Compound & Space group & System & observed & Method & Result \\
\hline
Pt$_{2}$Pd$_{2}$GeSi & Cm & - & - & r2SCAN+rVV10 & DOS within ~0.4 eV of E$_{F}$ 0.314 states/eV per atom \\
Pt$_{3}$Cd$_{3}$Ga$_{2}$ & Pmm2 & - & - & DFT (PBEsol) & DOS within ~0.2 eV of E$_{F}$ 0.325 states/eV per atom \\
Cs$_{2}$Pb$_{2}$Cl$_{3}$Br$_{3}$ & P$\bar{4}$m2 & at 1 GPa & - & PBE+D3(BJ) & hole conductivity effective mass (directional harmonic mean) 0.143 mₑ \\
ordered Zr$_{0.5}$Ti$_{0.5}$H & Pmmm & +3% uniaxial strain along [010], other dimensions held & - & r2SCAN meta-GGA & DOS within ~0.2 eV of E$_{F}$ 0.493 states/eV per atom; average Fermi velocity 3.170 10⁵ m/s \\
TiZr2S6 & - & sheet, +2.4% uniaxial strain in its plane, at right angles to a shortest lattice vector, other dimensions held & - & DFT (PBEsol) & calculated lowest direct bandgap 0.617 eV \\
In2NP & P-4m2 & - & - & PET-OMAD-S (machine-learned potential) & bulk elastic modulus 91 GPa \\
Mg2ZnO3 & P63mc & - & - & DFT-LDA & mass per unit volume 3.909 g/cm^3; avg. NN distance r$_{NN}$ 1.952 angstrom; unit-cell edge length a 3.241 angstrom; c 15.13 angstrom \\
Zn$_{3}$In$_{2}$S$_{6}$ & P3m1 & - & a = 3.87, c = 18.9 Å (X-ray diffraction); Zn3In2S6 (hexagonal): density = 4.23 g/cm³ & r2SCAN+D3(BJ) & unit-cell edge length a 3.855 angstrom; c 18.13 angstrom; mass per unit volume 4.398 g/cm^3; avg. NN distance r$_{NN}$ 2.366 angstrom; shortest center-to-vertex distance in the In coordination polyhedron 2.441 angstrom; longest In bond length in the first coordination shell 2.666 angstrom \\
ordered WSe$_{1.75}$Te$_{0.25}$ & P3m1 & -4.5% biaxial strain in the (0001) plane, other dimensions held & - & PBE+D3(BJ) & hole conductivity effective mass (directional harmonic mean) 0.631 mₑ; E(ε) − E(0) 66.48 meV atom⁻¹; direction-averaged in-plane stress σ$_{ip}$ (positive for tension) -12.79 GPa \\
BaTaAu4Al4 & P4mm & - & - & PET-OMat-S (machine-learned potential) & elastic modulus C$_{44}$ 2.73 GPa; ν (Hill average) 0.444 \\
WCrSe$_{4}$ & P$\bar{6}$m2 & - & - & DFT-LDA & calculated energy gap 0.33 eV \\
ordered In$_{0.75}$Ga$_{0.25}$Se & - & free-standing 2D crystal, +1% biaxial strain in its plane & - & DFT (PBEsol) & E(ε) − E(0) 1.408 meV atom⁻¹; average in-plane stress (tensile positive) 0.713 N/m \\
ZrTe$_{5}$ & Cmcm & - & - & r2SCAN+rVV10 & bulk elastic modulus 25 GPa \\
ordered AlSe$_{0.75}$S$_{0.25}$ & P3m1 & - & - & HSE06@PBE & calculated energy gap 1.86 eV \\
Ti4CrMoN6 & C2/m & +1.2% uniaxial strain along [100] & - & DFT (PBEsol) & net magnetization 0.19 μB/atom \\
WSe$_{2}$ & - & free-standing 2D crystal, +1% biaxial strain in its plane & - & HSE06@PBE & electron affinity χ 3.37 eV \\